Calculated properties

- amorphous indium gallium zinc oxide with an atomic ratio of In:Ga:Zn = 5:1:3, In atom (with a share of the trapped electrons; neighbours O at 2.12, 2.21, 2.22, 2.23 and 2.23 Å; nearest metal Zn at 2.91 Å; 2.06 Å from the defect) at an O vacancy (charge 0; the missing O was bonded to 2 In and 1 Zn; nearest metals In at 1.4 Å, In at 2.1 Å, Zn at 2.2 Å, In at 3.2 Å and Zn at 3.3 Å): HSE06 ΔSCF on r2SCAN geometries (remark: not checked against measurements; a learned potential made the glass) core-level In 3d binding-energy shift (relative to its element's mean in the defect-free film) -0.30 eV
- amorphous InGaZnO4 of low density (4.75 g/cm³), In atom (with a share of the trapped electrons; neighbours O at 2.01, 2.19 and 2.31 Å; nearest metal In at 2.72 Å; 2.7 Å from the defect) at interstitial H (charge -1; as a hydroxyl; nearest metals Zn at 2.6 Å, Zn at 2.6 Å, In at 2.7 Å, Ga at 2.8 Å and Ga at 3.1 Å): LAK ΔSCF on r2SCAN geometries (remark: not checked against measurements; a learned potential made the glass; metals trap two of the electrons, and in HSE06 such forms are almost never as stable as charge +1; without the cell's charged background, about 0.2 eV higher per unit of positive charge) core-level In 3d binding-energy shift (relative to its element's mean in the defect-free film) 0.00 eV
- amorphous In-Zn oxide (In:Zn = 2:1), In atom (with a share of the trapped electrons; neighbours O at 2.14, 2.23 and 2.45 Å; H at 1.97 Å; nearest metal In at 3.24 Å; 1.52 Å from the defect) at an O vacancy holding one H (charge -1; as H on metal; the missing O was bonded to 3 In; nearest metals In at 1.5 Å, In at 2.1 Å, In at 2.4 Å, Zn at 2.4 Å and In at 3.6 Å): r2SCAN ΔSCF (remark: not checked against measurements; a learned potential made the glass; it may ionize in a larger cell; metals trap two of the electrons, and in HSE06 such forms are almost never as stable as charge +1; includes a lasting rearrangement of the glass; without the cell's charged background, about 0.2 eV higher per unit of positive charge) core-level In 3d binding-energy shift (relative to its element's mean in the defect-free film) -0.28 eV
- In$_2$O$_3$ in the amorphous phase, In atom (with a share of the trapped electrons; neighbours O at 2.15, 2.23, 2.24, 2.36 and 2.36 Å; nearest metal In at 2.85 Å; 3.03 Å from the defect) at interstitial H (charge -1; as a hydroxyl; nearest metals In at 2.2 Å, In at 2.4 Å, In at 2.5 Å, In at 3.0 Å and In at 3.4 Å): r2SCAN ΔSCF (remark: not checked against measurements; a learned potential made the glass; it may ionize in a larger cell; metals trap two of the electrons, and in HSE06 such forms are almost never as stable as charge +1; without the cell's charged background, about 0.2 eV higher per unit of positive charge) core-level In 3d binding-energy shift (relative to its element's mean in the defect-free film) -0.11 eV
- amorphous indium gallium zinc oxide with an atomic ratio of In:Ga:Zn = 10:1:1, In atom (neighbours O at 2.08, 2.09, 2.09, 2.16 and 2.23 Å; nearest metal In at 3.14 Å), non-defective cell, melt-quench realization 4: r2SCAN ΔSCF (remark: not checked against measurements; a learned potential made the glass) core-level In 3d binding-energy shift (relative to its element's mean in the defect-free film) -0.10 eV
- amorphous indium gallium zinc oxide with an atomic ratio of In:Ga:Zn = 3:1:1, In atom (neighbours O at 2.12, 2.30, 2.30, 2.35 and 2.35 Å; H at 1.74 Å; nearest metal In at 3.01 Å; 1.74 Å from the defect) at interstitial H (charge -1; as H on metal; nearest metals In at 1.7 Å, In at 2.1 Å, In at 3.1 Å, In at 3.5 Å and Ga at 4.0 Å): LAK ΔSCF on r2SCAN geometries (remark: not checked against measurements; a learned potential made the glass; usually not the lowest form at this charge; includes a lasting rearrangement of the glass; without the cell's charged background, about 0.2 eV higher per unit of positive charge) core-level In 3d binding-energy shift (relative to its element's mean in the defect-free film) 0.04 eV
- amorphous indium gallium zinc oxide with an atomic ratio of In:Ga:Zn = 4:2:3, In atom (neighbours O at 2.05, 2.12, 2.15, 2.17 and 2.25 Å; nearest metal Zn at 3.12 Å), non-defective cell, melt-quench realization 6: LAK ΔSCF on r2SCAN geometries (remark: not checked against measurements; a learned potential made the glass) core-level In 3d binding-energy shift (relative to its element's mean in the defect-free film) 0.14 eV
- amorphous indium gallium oxide with an atomic In:Ga ratio of 1:1, metal atom (of those within 4 Å) whose 1s level changes most at an O vacancy (charge +2): r2SCAN ΔSCF (remark: not checked against measurements; a learned potential made the glass; without the cell's charged background, about 0.2 eV higher per unit of positive charge; some sites include a lasting rearrangement of the glass) core-level In 3d binding-energy shift (relative to its element's mean in the defect-free film, mean over the 4 sites where it's bonded to 5 O) 0.32 eV, core-level In 3d binding-energy shift (relative to its element's mean in the defect-free film, mean over the 4 sites where it's bonded to 6 O) -0.18 eV
- rutile SnO2 (P42/mnm), In on Sn's site next to Nb on Sn's site, charge 0, atom: In with 6 O at 2.10 to 2.25 Å, part of the defect: HSE06 ΔSCF on r2SCAN geometries (remark: such values missed their lab check, which had only other elements) core-level In 3d binding-energy shift (relative to In on Sn's site at charge -1) 0.79 eV
- amorphous indium gallium zinc oxide with an atomic ratio of In:Ga:Zn = 2:3:1, In atom (neighbours O at 2.09, 2.14, 2.14, 2.24, 2.30 and 2.41 Å; nearest metal Ga at 3.12 Å), non-defective cell, melt-quench realization 2: HSE06 ΔSCF on r2SCAN geometries (remark: not checked against measurements; a learned potential made the glass) core-level In 3d binding-energy shift (relative to its element's mean in the defect-free film) -0.07 eV
- amorphous In-Ga oxide (In:Ga = 2:1), In atom (with a share of the trapped electrons; neighbours O at 2.05, 2.25 and 2.35 Å; H at 2.23 Å; nearest metal In at 2.91 Å; 1.71 Å from the defect) at an O vacancy holding one H (charge -1; as H on metal; the missing O was bonded to 3 In and 1 Ga; nearest metals In at 1.7 Å, Ga at 2.2 Å, In at 2.2 Å, Ga at 2.5 Å and Ga at 3.5 Å): LAK ΔSCF on r2SCAN geometries (remark: not checked against measurements; a learned potential made the glass; metals trap two of the electrons, and in HSE06 such forms are almost never as stable as charge +1; without the cell's charged background, about 0.2 eV higher per unit of positive charge) core-level In 3d binding-energy shift (relative to its element's mean in the defect-free film) -0.13 eV
- amorphous indium zinc oxide with an atomic In:Zn ratio of 5:1, metal with a share of the trapped electrons at interstitial H (charge -1; with two electrons trapped on metals): LAK ΔSCF on r2SCAN geometries (remark: not checked against measurements; a learned potential made the glass; without the cell's charged background, about 0.2 eV higher per unit of positive charge; most sites may ionize in a larger cell; most sites include a lasting rearrangement of the glass; most sites are probably less stable than at charge +1) core-level In 3d binding-energy shift (relative to its element's mean in the defect-free film, mean over 13 sites where that is In) -0.41 eV, core-level In 3d binding-energy shift (relative to its element's mean in the defect-free film, lowest of 13 sites where that is In) -0.77 eV, core-level In 3d binding-energy shift (relative to its element's mean in the defect-free film, highest of 13 sites where that is In) -0.11 eV, core-level In 3d binding-energy shift (relative to its element's mean in the defect-free film, mean over the 4 sites where it's bonded to 3 O) -0.32 eV, core-level In 3d binding-energy shift (relative to its element's mean in the defect-free film, mean over the 3 sites where it's bonded to 4 O) -0.55 eV, core-level In 3d binding-energy shift (relative to its element's mean in the defect-free film, mean over the 6 sites where it's bonded to 5 O) -0.39 eV
- amorphous In-Ga-Zn oxide (In:Ga:Zn = 2:1:1), In atom (neighbours O at 2.05, 2.15, 2.20 and 2.20 Å; H at 1.80 Å; nearest metal In at 3.28 Å; 1.8 Å from the defect) at interstitial H (charge -1; as H on metal; nearest metals In at 1.8 Å, Ga at 2.4 Å, In at 2.6 Å, In at 3.2 Å and Zn at 3.4 Å): HSE06 ΔSCF on r2SCAN geometries (remark: not checked against measurements; a learned potential made the glass; usually not the lowest form at this charge; includes a lasting rearrangement of the glass; without the cell's charged background, about 0.2 eV higher per unit of positive charge) core-level In 3d binding-energy shift (relative to its element's mean in the defect-free film) -0.34 eV
- amorphous In-Ga-Zn oxide (In:Ga:Zn = 4:1:1), In atom (neighbours O at 2.08, 2.08, 2.10, 2.12 and 2.19 Å; nearest metal Ga at 3.01 Å; 2.25 Å from the defect) at an O vacancy (charge +2; the missing O was bonded to 3 In and 1 Zn; nearest metals In at 2.3 Å, In at 2.4 Å, In at 2.4 Å, Zn at 2.7 Å and Ga at 3.6 Å): HSE06 ΔSCF on r2SCAN geometries (remark: not checked against measurements; a learned potential made the glass; includes a lasting rearrangement of the glass; without the cell's charged background, about 0.2 eV higher per unit of positive charge) core-level In 3d binding-energy shift (relative to its element's mean in the defect-free film) 0.02 eV
- amorphous indium gallium oxide with an atomic In:Ga ratio of 3:1, In atom (with a share of the trapped electrons; neighbours O at 2.11, 2.15 and 2.17 Å; nearest metal In at 2.71 Å; 2.01 Å from the defect) at an O vacancy holding one H (charge -1; as H on metal; the missing O was bonded to 2 In and 1 Ga; nearest metals In at 2.0 Å, In at 2.0 Å, In at 3.4 Å, In at 3.4 Å and In at 3.5 Å): HSE06 ΔSCF on r2SCAN geometries (remark: not checked against measurements; a learned potential made the glass; metals trap two of the electrons, and in HSE06 such forms are almost never as stable as charge +1; without the cell's charged background, about 0.2 eV higher per unit of positive charge) core-level In 3d binding-energy shift (relative to its element's mean in the defect-free film) -0.13 eV
- amorphous indium zinc oxide with an atomic In:Zn ratio of 1:1, In atom (with a share of the trapped electrons; neighbours O at 2.11, 2.14, 2.26 and 2.46 Å; nearest metal In at 2.83 Å; 1.69 Å from the defect) at an O vacancy holding one H (charge -1; as H on metal; the missing O was bonded to 3 In and 1 Zn; nearest metals In at 1.7 Å, In at 2.3 Å, In at 2.5 Å, In at 2.5 Å and Zn at 3.5 Å): HSE06 ΔSCF on r2SCAN geometries (remark: not checked against measurements; a learned potential made the glass; it may ionize in a larger cell; metals trap two of the electrons, and in HSE06 such forms are almost never as stable as charge +1; without the cell's charged background, about 0.2 eV higher per unit of positive charge) core-level In 3d binding-energy shift (relative to its element's mean in the defect-free film) -0.70 eV
- amorphous indium zinc oxide with an atomic In:Zn ratio of 1:2, In atom (with a share of the trapped electrons; neighbours O at 2.08, 2.13, 2.20 and 2.26 Å; nearest metal In at 2.82 Å; 4.81 Å from the defect) at an O vacancy holding one H (charge -1; as H on metal; the missing O was bonded to 1 In and 2 Zn; nearest metals Zn at 1.8 Å, Zn at 2.0 Å, In at 2.2 Å, In at 3.2 Å and Zn at 3.3 Å): HSE06 ΔSCF on r2SCAN geometries (remark: not checked against measurements; a learned potential made the glass; it may ionize in a larger cell; metals trap two of the electrons, and in HSE06 such forms are almost never as stable as charge +1; without the cell's charged background, about 0.2 eV higher per unit of positive charge) core-level In 3d binding-energy shift (relative to its element's mean in the defect-free film) -0.36 eV
- amorphous In-Ga-Zn oxide (In:Ga:Zn = 1:2:1), In atom (neighbours O at 2.06, 2.09, 2.12, 2.17 and 2.37 Å; nearest metal Zn at 2.86 Å; 3.92 Å from the defect) at an O vacancy (charge +2; the missing O was bonded to 1 In and 2 Ga; nearest metals In at 1.8 Å, Ga at 1.9 Å, Ga at 2.2 Å, Ga at 3.5 Å and Zn at 3.7 Å): r2SCAN ΔSCF (remark: not checked against measurements; a learned potential made the glass; includes a lasting rearrangement of the glass; without the cell's charged background, about 0.2 eV higher per unit of positive charge) core-level In 3d binding-energy shift (relative to its element's mean in the defect-free film) -0.14 eV
- amorphous indium gallium zinc oxide with an atomic ratio of In:Ga:Zn = 1:1:2, In atom (neighbours O at 2.08, 2.09, 2.23 and 2.37 Å; H at 1.73 Å; nearest metal Zn at 2.87 Å; 1.73 Å from the defect) at an O vacancy holding two H (charge 0; as two H on metals; the missing O was bonded to 1 In and 3 Zn; nearest metals Zn at 1.8 Å, In at 2.1 Å, Zn at 2.1 Å, Zn at 2.6 Å and Zn at 3.5 Å): HSE06 ΔSCF on r2SCAN geometries (remark: not checked against measurements; a learned potential made the glass) core-level In 3d binding-energy shift (relative to its element's mean in the defect-free film) 0.14 eV
- Si, substitutional sulfur dopant complexed with a substitutional indium dopant, charge +1, atom: In with 3 Si at 2.51 Å and 1 S at 2.73 Å, part of the defect: PBEsol ΔSCF on r2SCAN geometries (remark: such values missed their lab check, which had only other elements; one k-point can split like atoms by about 0.3 eV) core-level In 3d binding-energy shift (relative to In on Si's site at charge -1) 1.17 eV
- amorphous indium gallium zinc oxide with an atomic ratio of In:Ga:Zn = 2:1:2, In atom (with a share of the trapped electrons; neighbours O at 2.11, 2.18, 2.34 and 2.39 Å; nearest metal Ga at 2.70 Å; 2.01 Å from the defect) at an O vacancy (charge 0; the missing O was bonded to 3 In and 1 Ga; nearest metals Ga at 1.8 Å, In at 2.0 Å, In at 2.4 Å, In at 2.5 Å and Ga at 3.5 Å): r2SCAN ΔSCF (remark: not checked against measurements; a learned potential made the glass) core-level In 3d binding-energy shift (relative to its element's mean in the defect-free film) -0.19 eV
- amorphous indium gallium zinc oxide with an atomic ratio of In:Ga:Zn = 2:2:1, random atom, defects: none: HSE06 ΔSCF on r2SCAN geometries (remark: not checked against measurements; a learned potential made the glass) core-level In 3d binding-energy shift (relative to its element's mean in the defect-free film, mean over 16 sites) 0.00 eV, core-level In 3d binding-energy shift (relative to its element's mean in the defect-free film, lowest of 16 sites) -0.46 eV, core-level In 3d binding-energy shift (relative to its element's mean in the defect-free film, highest of 16 sites) 0.53 eV, scatter (1σ) of the core-level In 3d binding-energy shift (over 16 sites) 0.29 eV, core-level In 3d binding-energy shift (relative to its element's mean in the defect-free film, mean over the 4 sites where it's bonded to 5 O) 0.28 eV, core-level In 3d binding-energy shift (relative to its element's mean in the defect-free film, mean over the 12 sites where it's bonded to 6 O) -0.10 eV
- amorphous indium zinc oxide with an atomic In:Zn ratio of 1:3, In atom (with a share of the trapped electrons; neighbours O at 2.12, 2.14, 2.27 and 2.38 Å; nearest metal Zn at 2.61 Å; 5.52 Å from the defect) at interstitial H (charge -1; as a hydroxyl; nearest metals In at 2.3 Å, Zn at 2.4 Å, Zn at 2.6 Å, In at 2.7 Å and Zn at 2.7 Å): r2SCAN ΔSCF (remark: not checked against measurements; a learned potential made the glass; it may ionize in a larger cell; metals trap two of the electrons, and in HSE06 such forms are almost never as stable as charge +1; without the cell's charged background, about 0.2 eV higher per unit of positive charge) core-level In 3d binding-energy shift (relative to its element's mean in the defect-free film) -0.81 eV
- amorphous InGaZnO$_4$ with an amorphous SiO$_2$ overlayer, In atom (bonded to 5 O at 2.09 to 2.20 Å; 0.9 Å into the amorphous InGaZnO4 from the interface) in a stack: r2SCAN ΔSCF on HSE06 geometries (remark: atoms' shifts narrowly missed their lab check; one small model of the interface) core-level In 3d binding-energy shift (relative to the mean line inside the amorphous InGaZnO4) 0.91 eV
- amorphous indium gallium oxide with an atomic In:Ga ratio of 1:2, In atom (neighbours O at 2.11, 2.16, 2.19, 2.19, 2.20 and 2.27 Å; nearest metal Ga at 3.12 Å; 2.08 Å from the defect) at an O vacancy (charge +2; the missing O was bonded to 2 In and 2 Ga; nearest metals In at 2.1 Å, Ga at 2.4 Å, Ga at 2.5 Å, In at 2.5 Å and Ga at 3.6 Å): LAK ΔSCF on r2SCAN geometries (remark: not checked against measurements; a learned potential made the glass; without the cell's charged background, about 0.2 eV higher per unit of positive charge) core-level In 3d binding-energy shift (relative to its element's mean in the defect-free film) -0.06 eV
- amorphous indium gallium zinc oxide with an atomic ratio of In:Ga:Zn = 3:1:2, In atom (neighbours O at 2.18, 2.19, 2.20, 2.26 and 2.38 Å; H at 1.79 Å; nearest metal Zn at 3.04 Å; 1.79 Å from the defect) at an O vacancy holding one H (charge +1; as H on metal; the missing O was bonded to 3 In; nearest metals In at 2.0 Å, In at 2.3 Å, In at 2.5 Å, Zn at 3.6 Å and In at 3.7 Å): LAK ΔSCF on r2SCAN geometries (remark: not checked against measurements; a learned potential made the glass; without the cell's charged background, about 0.2 eV higher per unit of positive charge) core-level In 3d binding-energy shift (relative to its element's mean in the defect-free film) -0.15 eV